Simulation summary

PBEsol+U predicts that AsGd$_{2}$O$_{8}$V in No. 119 (1 + 1 superlattice) (remark: doubtful) has a hole mass (harmonic mean over directions) of 4.238 m_e. PET-MAD-S 1.6 (machine-learned potential) gives TaTi in P4/nmm (2 + 2 superlattice) a volume of 17.7 Å³ per atom. EAM (force field) gives MgZrCo2Ni2 in Imm2 (1 + 1 superlattice) a shear modulus (Hill average) of 58.72 GPa, a Young's modulus (Hill average) of 156.0 GPa, a highest zone-centre vibration of the computed cell of 355.7 cm⁻¹, a Poisson's ratio (Hill average) of 0.328, a longitudinal speed of sound in a polycrystal of 5.750 km/s and a transverse speed of sound in a polycrystal of 2.909 km/s. DFT-r2SCAN predicts that Au$_{6}$NbTaZn$_{4}$ in No. 123 (2 + 2 superlattice) has a density of states within about 0.4 eV of the Fermi level of 0.385 states/eV per atom.